{"compound": "H/Si(001)-(2×1)", "system": "band of the Si-H stretch of SiH2 bonded to two Si (4 modes per cell) at the reacting site before the step H* + H* → H2(g) (with one atom from each of two neighbouring top atoms that aren't dimerised (SiH-H and SiH-H); each site atom also has an outer H), 2.4 nm² cell", "method": "rev-vdW-DF2", "intensity-weighted average harmonic wavenumber [cm-1]": 2102}
{"compound": "a-SiO₂ surface at a coverage of 4.1 OH/nm²", "system": "band of the N-C stretch of CH3 bonded to N (mixed with the C-C stretch of CH3 bonded to C; 2 modes per cell) at the reacting site after the step O-H* + O-Hf(NEtMe)3* → (O)2Hf(NEtMe)2* + HNEtMe (earlier: Hf(NEtMe)4 binds at O-H and loses NEtMe as HNEtMe), 1.5 nm² cell", "method": "PBEsol", "remark": "such values missed their lab check in r2SCAN+rVV10; one small patch, and a learned potential made the glass; the product may have lower forms", "intensity-weighted average harmonic wavenumber [cm-1]": 979}